Ge, Pd_Ge center, neutral, 1e20 defects/cm³, 300 K, relaxation-time approximation / PBEsol (partly with r2SCAN force constants) + T-matrix and Boltzmann transport (remark: the same calculation in r2SCAN missed its lab check; the change in the bonds probably reaches beyond the atoms calculated; rough, as its electronic state depends on the k-points; the host's gap nearly or wholly closes in this functional; rough, as an atom is too loosely held to be harmonic; the force constants are rough) / 50% accumulation frequency of the lattice thermal conductivity: 2.3 THz / Λ_ph at 50% cumulative κ_ph: 52 nm
CaBe2Ge2-type Pt2LaGe2, r2SCAN structure / r2SCAN + Boltzmann transport with a constant mean free path (remark: this method missed its lab check; the bands' parts of the mean Hall coefficient nearly cancel, so unequal scattering could change even its sign; so anisotropic that a polycrystal's value can lie far from the mean) / 295 K Hall concentration (unsigned, from the mean Hall coefficient): 11.0 ×10²² cm⁻³ / Hall-effect mobility at 295 K per nm of carrier mean free path: 0.412 cm2/V·s
fluorine substituting for oxygen in amorphous indium gallium zinc oxide (In:Ga:Zn = 4:1:1), at an O site originally bonded to Ga at 1.85 Å, Ga at 1.87 Å, In at 2.13 Å / HSE06 (relaxed in HSE06) (remark: a learned potential made the glass; not checked against measurements; one site in one model) / incorporation energy of ½F2 into the O vacancy (initial charge 0, final charge +1, Fermi energy at the CBM, negative if exothermic): -4.39 eV / incorporation energy of ½F2 into the O vacancy (initial charge +2, final charge +1, Fermi energy at the CBM, negative if exothermic): -3.81 eV
the gas-phase reaction HN(CH3)2 → CH3NH + CH3 / RPBE//PBE0-D3(BJ) / Δ_rH(298 K): 299.2 kJ mol⁻¹
HF attack on SiHF2-H with Si–H cleavage in water, 3 further explicit waters, etchant at 1 mol/L, associative path / ωB97M-V/SMD//B3LYP-D4 (remark: this method missed its lab check) / electronic part (gas phase) of the Gibbs activation barrier at 25 °C: 13.3 kJ mol⁻¹ / continuum solvation term of the activation Gibbs energy ΔG‡ at 25 °C: 0.6 kJ mol⁻¹ / ΔZPE‡ at 25 °C: -1.4 kJ mol⁻¹ / thermal enthalpy term in the activation free energy at 25 °C: 2.4 kJ mol⁻¹ / entropic contribution (−TΔS‡) to the Gibbs free energy of activation at 25 °C: 40.8 kJ mol⁻¹
C interstitial at the Σ5 (210)[001] symmetric tilt grain boundary in CsCl-type RuAl, one solute atom per 1.19 nm² / r2SCAN (remark: not checked against measurements; the host has moments that may be an artifact) / Rice-Wang change in work of separation per solute atom, solute left in its as-cleaved position (negative if embrittling): -0.56 eV / solute-induced change in work of separation, without solute migration to a more stable surface site: -0.08 J/m² / free-surface segregation energy of an interstitial solute in bulk RuAl, solute at its post-cleavage position without relocation (negative if favourable): -1.17 eV
gas-phase reaction Ti(tBu)Cl3 → TiHCl3 + Me2C=CH2 / r2SCAN-D4//PBE0-D3(BJ) (remark: not checked against measurements) / ΔH_rxn at 298 K: 140.3 kJ mol⁻¹
TiN(111), with a full layer of F in the places of the next N, surface Ti atom (bonded to 6 N; 3.6 Å below the surface's top heavy atom; one of 12 alike) / PBEsol ΔSCF on r2SCAN+rVV10 geometries (remark: its lab check passed, but had no case like this; an idealized termination) / Ti 2p3/2 CLS relative to the substrate component: -0.04 eV
alpha-Al2O3 [No. 167], P_Al center, charge -3, spin 1/2, about C1 symmetry, nucleus: O with 3 Al at 1.77 to 1.83 Å, 2.38 Å from the atom with the most spin / HSE06 (remark: this charge is never the stable one) / isotropic ¹⁷O hyperfine constant A_iso: -78.8 MHz / ¹⁷O anisotropic HFCC A_aniso (A∥ = A_iso + 2A_aniso): -12.7 MHz / ¹⁷O nuclear quadrupole coupling e²Qq/h: 3.50 MHz / EFG asymmetry (V_xx − V_yy)/V_zz: 0.68 / integrated spin magnetization in the atom's Voronoi volume: 0.083 electrons / s-projected spin magnetization within the atom's PAW sphere: 0.009 electrons
clean C54-TiSi2(001) slab, surface Si atom (bonded to 2 Si and 4 Ti, and to Si of the adsorbate; 0.1 Å above the adsorbate-free surface's top heavy atom; one of 2 alike) beside reacted SiH2I2 (split into SiH2 (on Si and Ti) and 2 × I (on Ti)), coverage 0.64 per nm² / r2SCAN ΔSCF on r2SCAN+rVV10 geometries (remark: its lab check passed, but had no case like this; the thin slab distorts; the surface is metastable, as it has a lower form; other products may be lower) / Si 2p3/2 XPS peak position on a Fermi-referenced binding-energy scale calibrated with one measured line: 99.16 eV / Si 2p3/2 CLS relative to the substrate component: 0.19 eV / initial-state component of the Si 2p3/2 binding energy shift with respect to the substrate line: 0.22 eV / final-state (screening) contribution to the Si 2p3/2 binding energy shift from the substrate line: -0.03 eV
monoclinic ZrO2 [No. 14], v_O–H_i pair, charge +1, on the O site with 3 Zr at 2.05 to 2.16 Å / r2SCAN (remark: the H fills the vacancy) / O Bader charge (one atom, 4.2 Å from the defect center): -1.35 e / O Bader charge (one atom, 4.3 Å from the defect center): -1.35 e
the Σ43 (335)[1-10] symmetric tilt grain boundary in fcc Au / PBEsol (remark: not checked against measurements; a lower structure may exist; the work of separation may be too high; may not be converged) / interfacial work of separation: 1.81 J/m²
AlY2 [No. 62], r2SCAN structure, axes b < a < c / r2SCAN+SOC + Boltzmann transport with a constant mean free path (remark: the same calculation in r2SCAN missed its lab check) / 295 K Hall concentration (unsigned, from the mean Hall coefficient): 3.40 ×10²² cm⁻³ / Hall-effect mobility at 295 K per nm of carrier mean free path: 0.727 cm2/V·s
quartz (SiO2) [No. 154], B_Si–C_O pair, charge +1, atom: O with 1 C at 1.28 Å and 1 Si at 1.76 Å, 1.3 Å from the defect / HSE06 ΔSCF on r2SCAN geometries (remark: such values missed their lab check) / O 1s binding energy shift with respect to the pristine bulk: 3.39 eV
amorphous Si3N4 surface with 4.3 NH2 nm⁻² and 4.3 NH nm⁻², reaction [C2H3O2]* + Hf(OtBu)4 → OtBu* + [C2H3O2]Hf(OtBu)3 (Hf(OtBu)4 = tetrakis(tert-butoxo)hafnium) at a full inhibitor layer of acetic acid (bound by AcOH + NH2* → C2H3O2* + NH3; 4.3 per nm²), 1.16 nm² cell / ωB97M-V//r2SCAN+rVV10 (remark: not checked against measurements; a higher saddle may lie on the way; from a constrained structure, not a true saddle; its edge-sharing tetrahedra may be unusually reactive; one patch of a glass that a learned potential made; the slab has a lower form) / transition-state level, with the zero of energy at the separated reactants: 1.50 eV
Ag [Fm-3m], Au migration by the vacancy mechanism, path: the lowest for long-range travel, on Ag's site, paired with a vacancy of Ag / r2SCAN (remark: a rival form or path lies close; the same calculation in PBEsol missed its lab check) / volume of migration, defined as +∂E_m/∂p: 3.4 Å^3 / strain derivative of the migration barrier for biaxial strain in the (111) plane (tensile positive), minimum over orientations: -25 meV/% / maximum ∂E_m/∂ε_biax over orientations, (111) plane, tensile strain positive: -22 meV/% / minimum strain derivative of the migration barrier over orientations, uniaxial stress along [100] (tensile strain positive): -53 meV/% / largest (most positive) strain coefficient of the migration energy among orientations, under uniaxial tension along [100]: 22 meV/%
reaction O2* → 2 O* on Ru(0001) precovered with 2.0 tmm per nm², 1.02 nm² cell, tmm: trimethylenemethane / optB88-vdW//rev-vdW-DF2 (remark: not checked against measurements; an adsorbed state may be short-lived; it may split as it lands) / reaction energy with each species adsorbed separately: -3.53 eV
molecular H2 at an interstitial site in a-Ga-Zn-O (Ga:Zn atomic ratio 1:2) / DD-PBE0 (remark: a learned potential made the glass; not checked against measurements) / σ of the lowest single-step E_a over void-adjacent sites (H2 → M–H + O–H, q = 0): 0.20 eV / scatter (one standard deviation) among sites beside voids of the barrier for the easiest single jump of H2 to another position in charge state 0: 0.32 eV
SiCl3 adsorbed on Co(0001) / rev-vdW-DF2 / adsorbate net charge from Bader charge analysis: -0.24 e / ΔΦ_ads at an area of 0.85 nm² per adsorbate: 0.11 eV / highest unscaled harmonic adsorbate frequency ω_max: 514 cm⁻¹
amorphous InGaZnO4 (cooled at 270 K/ps), In atom (bonded to 5 O at 2.05 to 2.39 Å), defect-free, quenched sample 2 / r2SCAN with semicore states (remark: such values missed their lab check, which had only other elements; a learned potential made the glass) / quadrupole coupling constant C_Q of ¹¹⁵In: -271 MHz
the gas-phase protolysis NiCp2 + HCl → NiCpCl + CpH / ωB97M-V//ωB97X-D3(BJ) / κ_Eck at 100 °C for the highest-lying TS: 1 / κ_Eck at 200 °C for the highest-lying TS: 1 / κ_Eck at 300 °C for the highest-lying TS: 1 / κ_Eck at 400 °C for the highest-lying TS: 1
Ga-Zn-O in the amorphous phase (Ga:Zn at. ratio 5:1), O atom (bonded to 3 Ga; 3.07 Å from the defect) at interstitial H (charge -1; as H on metal; nearest metals Ga at 1.5 Å, Ga at 2.0 Å, Ga at 3.2 Å, Zn at 3.3 Å and Ga at 3.6 Å) / HSE06 on r2SCAN geometries (remark: such values missed their lab check; a learned potential made the glass; usually not the lowest form at this charge; includes a lasting rearrangement of the glass) / ¹⁷O NMR quadrupolar coupling parameter C_Q: 4.38 MHz
clean NiSi(010) surface (indexed in Pnma with b as the shortest axis), surface Ni atom (bonded to 4 Si, and to Mo of the adsorbate; 0.1 Å above the adsorbate-free surface's top heavy atom) beside reacted Mo(CO)6 (split into C5MoO5 (on Ni and Si) and CO (on Ni)), coverage 0.89 per nm² / PBEsol ΔSCF on r2SCAN+rVV10 geometries (remark: its lab check passed, but had no case like this; the thin slab distorts; the surface is metastable, as it has a lower form; its calibration, in a metal, may not carry over; other products may be lower) / Ni 2p3/2 XPS peak position on a Fermi-referenced binding-energy scale calibrated with one measured line: 852.90 eV
non-crystalline In–Ga–Zn oxide with [In]:[Ga]:[Zn] = 3:1:2, In atom (neighbours O at 2.16, 2.18, 2.20, 2.20, 2.22 and 2.30 Å; nearest metal In at 3.18 Å; 5.02 Å from the defect) at an O vacancy holding one H (charge 0; as H on metal; the missing O was bonded to 3 In and 1 Ga; nearest metals Zn at 1.7 Å, Ga at 1.8 Å, In at 2.5 Å, Zn at 2.9 Å and Zn at 3.5 Å) / LAK on r2SCAN geometries (remark: not checked against measurements; a learned potential made the glass; the isotropic part lacks core polarization; this form is never the stable one in HSE06) / isotropic hyperfine interaction with the indium-115 nucleus: 150 MHz / ¹¹⁵In HFCC (smallest-magnitude principal component): 145 MHz / principal ¹¹⁵In hyperfine coupling constant of intermediate magnitude: 145 MHz / principal ¹¹⁵In hyperfine coupling constant of greatest magnitude: 159 MHz
dissociative electron attachment to gas-phase Si(NH2)4 forming NH2⁻ and Si(NH2)3 / ωB97M-V//ωB97X-D3(BJ) (remark: not checked against measurements) / 0 K thermochemical threshold energy: 4.25 eV
Si-terminated fluorite-structure NiSi2(111) with 8.0 × 10¹⁴ C atoms/cm², randomly deposited and then annealed, mean of 2 samples, cut with its top layer 0.78 Å above the next (Ni) layer, 151 Å² surface cell / r2SCAN (remark: not checked against measurements) / k∥-conserving fraction of electron reflection: 0.56 / interband reflection fraction for electrons: 0.38
GaP, O_P–Zn_Ga pair, net spin 0 μB at charge 0 and 1 μB at charge -1 / DD-r2SCAN (remark: one charge is never the lowest (negative U); one vibration describes it poorly; such values missed their lab check) / electron–phonon coupling strength (Huang–Rhys factor) in charge state 0, from the geometry of charge state -1: 34 / effective mode energy in charge state 0, one-dimensional 0/-1 configuration coordinate: 22 meV / electron–phonon coupling strength (Huang–Rhys factor) in charge state -1, from the geometry of charge state 0: 8.9 / effective mode energy in charge state -1, one-dimensional 0/-1 configuration coordinate: 17 meV / emission FWHM at 0 K for hole capture in charge state -1: 0.14 eV
Cl substituting for Al at the coincidence interface of Al-terminated θ-CuAl2(001) with TiN(001), one solute atom per 0.72 nm², matched at 1:4 surface cells, rotated by 0°, TiN strained by 0.3% and 0.3% / RPBE (remark: the same calculation in r2SCAN missed its lab check; an idealized interface, with no sites tried inside the TiN) / change in Griffith work of interfacial separation per solute atom (Rice-Wang, negative if embrittling), solute on the CuAl2 fracture surface: -2.38 eV
reaction NFCl(g) + e⁻ → NF⁻(g) + Cl(g) / B2GP-PLYP-D3(BJ)//ωB97X-D3(BJ) (remark: not checked against measurements) / 0 K thermochemical threshold energy: 1.70 eV
tetragonal TiPbO3 [No. 99], F_O center, on the 1b site with 1 Ti neighbours at a mean 1.76 Å / r2SCAN with HSE06 band edges + a polaron self-interaction correction (remark: such peaks were too low in GaN; this method missed its lab check on levels) / photoluminescence peak energy for radiative recombination of a valence-band hole with the defect in charge state 0: 1.75 eV
amorphous Ga-Zn oxide (Ga:Zn = 1:1), O atom (bonded to 2 Ga and 1 Zn; 3.30 Å from the defect) at interstitial H (charge -1; as a hydroxyl; nearest metals Ga at 2.2 Å, Ga at 2.4 Å, Zn at 2.4 Å, Zn at 2.6 Å and Zn at 2.7 Å) / r2SCAN (remark: not checked against measurements; a learned potential made the glass; metals trap two of the electrons, and in HSE06 such forms are almost never as stable as charge +1; includes a lasting rearrangement of the glass; without the cell's charged background, about 0.2 eV higher per unit of positive charge; with the core hole its sign may differ) / initial-state O 1s binding energy relative to the average for oxygen in the defect-free film: 0.09 eV / O 1s binding energy shift without final-state effects, relative to the same atom in the absence of the defect: 0.01 eV
a shorted capacitor of polar (Pca21) Hf0.5Zr0.5O2 (111) between Cu(111) electrodes, 6 cation planes thick, ordered alloy, fcc Cu strained to fit the film, abrupt single-domain model, polarization counted from cubic fluorite / LDA on r2SCAN+rVV10 geometries (remark: the same calculation in r2SCAN+rVV10 missed its lab check; the electrode is strained by up to 5.7%; includes any change in the interface's bonding) / change in electron Schottky barrier height on polarization reversal (P away from minus toward the electrode): 0.13 eV